Computed values

PBEsol gives AgAuGe4La4 [Cm, no. 8] (lattice fixed to that of La4AgAuSi4) a density of states within about 0.2 eV of the Fermi energy of 0.708 states/eV per atom.